{"compound": "a-HfO2-coated a-Al2O3", "system": "Al atom (bonded to 5 O at 1.76 to 1.95 Å; 2.2 Å from the defect's centre; 0.9 Å into the amorphous Al2O3 from the interface) at an O vacancy with added H (charge +3; 1.2 Å into the amorphous HfO2 from the interface) in a stack", "method": "HSE06 ΔSCF", "remark": "atoms' shifts narrowly missed their lab check; one small model of the interface; includes a wider rearrangement of the stack; atoms move off their sites; the passivant doesn't stay bonded at the defect; the frozen core made Al's shifts 12% off in test molecules", "ΔBE(Al 2p) vs. the interior mean of defect-free amorphous Al2O3 [eV]": 0.46}
{"compound": "bare Ru(0001)", "system": "band of the antisymmetric deformation of CH3 bonded to N (mixed with the umbrella of CH3 bonded to N; the higher in wavenumber of 2 such; 2 modes per cell) at the reacting site before the step SiMe3* → SiMe2* + Me* (earlier: SiMe3(NMe2) dissociates at its bond to NMe2), 1.0 nm² cell", "method": "r2SCAN+rVV10", "remark": "such values missed their lab check in r2SCAN+rVV10", "harmonic freq. (intensity-weighted avg.) [cm^-1]": 1489, "harmonic vibrational frequency upon H-to-D isotopic substitution [cm^-1]": 1128}
{"compound": "CH3 adsorbed on Si-terminated CoSi2(111) precovered with 2.7 Me-amd per nm²", "system": "1.49 nm² cell, Me-amd: N,N'-dimethylacetamidinate", "method": "rev-vdW-DF2", "remark": "this method missed its lab check on clean surfaces; the layer has a lower arrangement that the search missed", "E_ads (negative if bound) [eV]": -2.49}
{"compound": "Rh(111) (clean surface)", "system": "ordered monolayer of the carboxylic acid C9H18O2 (R-COOH → RCOO* + ½ H2, R = octyl), 2-molecule cell, 4.6 molecules/nm²", "method": "BEEF-vdW on rev-vdW-DF2 geometries", "remark": "not checked against measurements", "average reaction energy per adsorbate (uncoated surface and gas as reference, negative = favourable) [eV]": -0.97, "work function of the bare surface [eV]": 5.36}
{"compound": "(101) surface of α-cristobalite SiO2 with 4.9 Q³ silanols per nm²", "system": "reaction O-H* + TiCp(OMe)3 → O-Ti(C5H5)(OMe)2* + MeOH (first ligand exchange), periodic cell with a 1.63 nm² cross section", "method": "transition-state theory on HSE06-D3(BJ)//r2SCAN+rVV10 with a ωB97M-V cluster correction", "remark": "r2SCAN+rVV10 missed its lab check on barriers", "lg(k/s⁻¹) for passage over the barrier from the adsorbed state at 100 °C": 4.5, "lg(k/s⁻¹) for passage over the barrier from the adsorbed state at 200 °C": 6.0, "lg(k/s⁻¹) for passage over the barrier from the adsorbed state at 300 °C": 6.9, "lg(k/s⁻¹) for passage over the barrier from the adsorbed state at 400 °C": 7.6}
{"compound": "amorphous Si2N2O with NH2, OH and NH at 1.7, 3.4 and 3.4 per nm² respectively", "system": "recoil ejection of Si(OH) from the surface, simulated at 0 K in a 1.18 nm² cell, one trajectory: Si(OH) (1 Si-O and 2 Si-N bonds to the surface, Si 2.26 Å below the highest atom) kicked as a whole along the outward normal with 21.47 eV", "method": "r2SCAN molecular dynamics", "remark": "a learned potential made the glass", "angle of its flight from the normal (as the fragment of 1 Si, 1 N, 2 H and 1 O comes clear) [degrees]": 38, "kinetic energy of its lateral motion (as the fragment of 1 Si, 1 N, 2 H and 1 O comes clear) [eV]": 1.19, "kinetic energy of its rotation and vibration (as the fragment of 1 Si, 1 N, 2 H and 1 O comes clear) [eV]": 1.30, "kinetic energy of the slab (as the fragment of 1 Si, 1 N, 2 H and 1 O comes clear) [eV]": 3.43, "largest displacement in the slab (as the fragment of 1 Si, 1 N, 2 H and 1 O comes clear) [Å]": 2.54}
{"compound": "bare Cu2O(111)", "system": "surface Cu atom (bonded to O, and to Cl of the adsorbate; 0.7 Å below the adsorbate-free surface's top heavy atom; Cu-O 1.89 Å, Cu-adsorbate Cl 2.24 Å) beside reacted SiCl4 (split into Cl3Si (on Cu and O) and Cl (on Cu)), coverage 0.81 per nm²", "method": "r2SCAN ΔSCF on r2SCAN+rVV10 geometries", "remark": "its lab check passed, but had no case like this; another termination may be more stable; the surface is metastable, as it has a lower form; includes a rearrangement of the slab; other products may be lower; less sure for a transition metal in a compound", "copper 2p3/2 core-electron binding energy shift (ΔCEBE) from the same level in the substrate [eV]": 0.43, "Cu 2p3/2 core-level shift excluding final-state screening, relative to the same line of the substrate [eV]": -0.26, "final-state component of the Cu 2p3/2 CLS (referenced to the substrate line) [eV]": 0.69}
{"compound": "gaseous PtCpMe3", "system": "name: (cyclopentadienyl)trimethylplatinum", "method": "G0W0@ωB97X-D3(BJ)//ωB97X-D3(BJ)", "remark": "not checked against measurements", "electron binding energy of occupied level 13, numbered downward from the highest with degenerate levels taken together [eV]": 18.3, "electron binding energy of occupied level 14, numbered downward from the highest with degenerate levels taken together [eV]": 21.2, "electron binding energy of occupied level 15, numbered downward from the highest with degenerate levels taken together [eV]": 22.0, "electron binding energy of occupied level 16, numbered downward from the highest with degenerate levels taken together [eV]": 22.8, "electron binding energy of occupied level 17, numbered downward from the highest with degenerate levels taken together [eV]": 27.3}
{"compound": "GaN(0001) carrying 3 F per 4 outermost Ga", "system": "recoil ejection of F from the surface, F recoil perpendicular to and away from the surface, outermost site, 1 F–Ga surface bond, cell area 1.05 nm², 0 K", "method": "r2SCAN molecular dynamics", "remark": "not checked against measurements; from the kinematics of one elastic head-on hit from behind, so not a sputtering threshold", "minimum He ion energy needed to transfer the threshold recoil energy [eV]": 9.97, "minimum Ne ion energy needed to transfer the threshold recoil energy [eV]": 5.74, "minimum Ar ion energy needed to transfer the threshold recoil energy [eV]": 6.56, "minimum Kr ion energy needed to transfer the threshold recoil energy [eV]": 9.51, "minimum Xe ion energy needed to transfer the threshold recoil energy [eV]": 13.0, "incident e⁻ energy at the onset of ejection by direct momentum transfer [keV]": 47.4}
{"compound": "interstitial O near the interface of amorphous SiO2 on amorphous InGaZnO4 (model 2)", "system": "5.2 Å into the amorphous InGaZnO4 from interface 2, bonded to 1 O at charge +2, bonded to 1 Si + 2 Zn at charge -2", "method": "r²SCAN", "remark": "one site in one model; shallow levels aren't counted; the defect moves or rebonds away from this site; its depth differs with its charge", "stable defect charge at EF − EV = 0, with EV that of a-InGaZnO4 [e]": 1, "most stable charge state when EF lies at the CBM of a-InGaZnO4 [e]": -2}
{"compound": "amorphous In-Ga oxide (In:Ga = 1:1)", "system": "O atom (bonded to 2 In and 2 Ga; 3.42 Å from the defect) at interstitial H (charge +1; as a hydroxyl; nearest metals In at 2.5 Å, Ga at 2.5 Å, Ga at 2.7 Å, Ga at 3.1 Å and Ga at 3.1 Å)", "method": "r²SCAN", "remark": "such values missed their lab check; a learned potential made the glass; includes a lasting rearrangement of the glass", "¹⁷O QCC (C_Q) [MHz]": 3.25, "quadrupolar asymmetry parameter ηQ": 0.59}
{"compound": "amorphous InGaO_x (In/Ga = 3/1)", "system": "O atom (bonded to 2 In and 1 Ga; 2.79 Å from the defect) at interstitial H (charge -1; as H on metal; nearest metals Ga at 1.6 Å, In at 2.4 Å, In at 3.1 Å, In at 3.3 Å and Ga at 3.6 Å)", "method": "LAK on r2SCAN geometries", "remark": "such values missed their lab check; a learned potential made the glass; usually not the lowest form at this charge; includes a lasting rearrangement of the glass", "¹⁷O QCC (C_Q) [MHz]": 5.26}
{"compound": "amorphous In-Ga oxide (In:Ga = 1:5)", "system": "metal with a share of the trapped electrons at an O vacancy (charge 0)", "method": "HSE06 on r2SCAN geometries", "remark": "such values missed their lab check; a learned potential made the glass; some sites include a lasting rearrangement of the glass", "site-averaged magnitude of the ⁷¹Ga NMR quadrupolar coupling C_Q (50 such Ga sites) [MHz]": 22.9, "smallest magnitude of the ⁷¹Ga quadrupole coupling constant C_Q over 50 sites where the metal is Ga [MHz]": 9.7, "absolute ⁷¹Ga C_Q (highest of 50 sites where that metal is Ga) [MHz]": 37.0, "1σ scatter in the magnitude of C_Q(⁷¹Ga) over 50 sites occupied by Ga [MHz]": 6.2, "mean absolute ⁷¹Ga quadrupolar coupling constant C_Q for the 40 GaO_3 sites [MHz]": 23.4, "mean absolute ⁷¹Ga quadrupolar coupling constant C_Q for the 10 GaO_4 sites [MHz]": 21.1}
{"compound": "one Mg atom filling a single Ti vacancy 0.4 Å beneath the Si/Ti-terminated (210) facet of TiSi", "system": "lattice constants b < c < a", "method": "RPBE on rescaled rev-vdW-DF2 geometries", "remark": "the same calculation in rev-vdW-DF2 missed its lab check on pure metals", "substitution energy of Mg for Ti relative to bulk Mg and bulk Ti [eV]": 0.91, "energy of the impurity at this site relative to the same kind of site 5.1 Å deep (negative means more stable here) [eV]": -1.36}
{"compound": "InAlP2 (P-4m2) with Cd on 12.5% of the Al sites (1.4×10²¹ cm⁻³)", "system": "ordered alloy, periodic array of neutral dopants, at the undoped r2SCAN lattice, no spin-orbit coupling", "method": "TASK on r2SCAN geometries", "remark": "not checked against measurements", "Fermi level depth below the valence band maximum (undoped host, rigid-band approximation, same hole concentration) [eV]": 0.307, "electronic density of states at EF from the undoped band structure, held rigid with the same number of valence band holes [per eV per cm³]": 9e+21}
{"compound": "amorphous GaZnO_x (Ga/Zn = 1/5)", "system": "O atom (bonded to 4 Zn; 2.90 Å from the defect) at interstitial H (charge -1; as a hydroxyl; nearest metals Zn at 2.4 Å, Zn at 2.5 Å, Zn at 2.6 Å, Zn at 2.6 Å and Zn at 2.8 Å)", "method": "r²SCAN", "remark": "such values missed their lab check; a learned potential made the glass; it may ionize in a larger cell; metals trap two of the electrons, and in HSE06 such forms are almost never as stable as charge +1; includes a lasting rearrangement of the glass", "¹⁷O QCC (C_Q) [MHz]": -1.35, "quadrupolar asymmetry parameter ηQ": 0.71}
{"compound": "reaction Ir(cod)(Cp)* → Ir(Cp)* + cod* on Ir(111) precovered with 7.4 O per nm²", "system": "1.61 nm² cell, cod: 1,5-cyclooctadiene", "method": "r2SCAN+rVV10//rev-vdW-DF2", "remark": "the same calculation in rev-vdW-DF2 missed its lab check on clean surfaces' barriers; any barrier to entering the layer is left out; DFT didn't follow the whole path", "transition-state energy referenced to the vapor-phase reactant [eV]": -0.27}
{"compound": "Si(100)-(2×1), with one OH and one H on each dimer, and every OH on the same side of the row", "system": "surface O atom (bonded to H and Si, and to Ga of the adsorbate; donating an H bond to O; 0.1 Å below the adsorbate-free surface's top heavy atom) beside intact adsorbed GaCl3, coverage 0.85 per nm²", "method": "r2SCAN+rVV10", "remark": "the surface is metastable, as it has a lower form", "bonded O–H distance [angstrom]": 0.99, "bonded O–Si distance [angstrom]": 1.74, "substrate–adsorbate bond distance d(O–Ga) [angstrom]": 1.95, "hydrogen-bond distance from the donated H to the O acceptor [angstrom]": 1.84}
{"compound": "nickel monoaluminide", "space_group": "Pm-3m, no. 221", "system": "relaxed shear on the (110) plane in the [001] direction at a fixed hydrostatic pressure of −2 GPa, stress and strain measured from equilibrium at that pressure", "method": "r²SCAN", "remark": "past the first instability in r2SCAN", "lowest Christoffel eigenvalue ρv² over all propagation directions at 21% shear strain [GPa]": -2.5}
{"compound": "reactant complex of the gas-phase abstraction Pt(acac)2 + O → Pt(CH3C(O)CHC(CH2)O)(acac) + OH", "system": "triplet; acac: acetylacetonate", "method": "ωB97X-D3(BJ)", "r(C–H) of the scissile bond [angstrom]": 1.10, "Mayer bond order of the C–H bond broken in the reaction": 0.95, "O–H distance (bond formed in the reaction) [angstrom]": 3.07, "O-H MBO (bond formed on reaction)": 0.00}
{"compound": "gaseous MoOS2", "system": "name: oxodisulfidomolybdenum", "method": "G0W0@ωB97X-D3(BJ)//ωB97X-D3(BJ)", "remark": "not checked against measurements", "electron binding energy of occupied level 7, numbered downward from the highest with degenerate levels taken together [eV]": 13.7, "electron binding energy of occupied level 8, numbered downward from the highest with degenerate levels taken together [eV]": 13.9, "electron binding energy of occupied level 9, numbered downward from the highest with degenerate levels taken together [eV]": 20.9, "electron binding energy of occupied level 10, numbered downward from the highest with degenerate levels taken together [eV]": 28.2}
{"compound": "Ga2O3 in the amorphous phase", "system": "Ga atom (bonded to 4 O; 3.05 Å from the defect) at an O vacancy holding one H (charge -1; as H on metal; the missing O was bonded to 3 Ga; nearest metals Ga at 1.9 Å, Ga at 2.0 Å, Ga at 2.2 Å, Ga at 3.0 Å and Ga at 3.2 Å)", "method": "r²SCAN", "remark": "not checked against measurements; a learned potential made the glass; metals trap two of the electrons; without the cell's charged background, about 0.2 eV higher per unit of positive charge; with the core hole its sign may differ", "initial-state gallium 1s core-electron binding energy minus its mean value in the film without defects [eV]": -0.25, "ΔEB(Ga 1s, initial state) with respect to the same site in the defect-free cell [eV]": -0.10}
{"compound": "OH-terminated amorphous InGaZnO4 (6.9 OH nm⁻²)", "system": "band of the Hf-O stretch of OH bonded to Ga and Hf (one mode per cell) at the reacting site after the step O-H* + HfCl4 → O-HfCl3* + HCl, lateral cell size 1.2 nm²", "method": "r2SCAN+rVV10", "remark": "such values missed their lab check in r2SCAN+rVV10; one small patch, and a learned potential made the glass; the product may have lower forms", "harmonic frequency [cm^-1]": 466, "harmonic vibrational frequency upon H-to-D isotopic substitution [cm^-1]": 440}
{"compound": "gas-phase conversion of NbI5 to Nb(SiHCl2)I4 via silylation by SiH2Cl2 with release of HI", "method": "ωB97X-D3(BJ)", "H-I distance (new bond, second product) [angstrom]": 1.61, "Mayer bond order of the second product's new hydrogen–iodine bond": 0.99}